{"compound": "monoclinic MgIn3SnP5", "space_group": "Cm, monoclinic", "system": "bands: hse06, direction: fastest, kelvin: 300, field: 100, length: 50, deformation: 0.5", "method": "ensemble Monte Carlo (on r²SCAN's valleys corrected by HSE06, with an input set by hand)", "remark": "with an input chosen by hand", "maximum electron drift velocity [10⁷ cm/s]": 2.18, "electric field to reach 90% of the maximum electron drift velocity [kV/cm]": 12, "average electron transit velocity for the first 50 nm traveled in a 100 kV/cm field [10⁷ cm/s]": 3.70, "Monte Carlo electron mobility along the field [cm² V⁻¹ s⁻¹]": 3400}